Calculated properties

tetragonal Sc-Mg compound ScMg in P4/nmm, #129 by r2SCAN → formation energy -0.04 eV/atom
CdV2(P2O7)2 in P-1 by r2SCAN+U → field gradient Vzz (Cd) 12.3 ×10²¹ V/m², field gradient's asymmetry (Cd) 0.10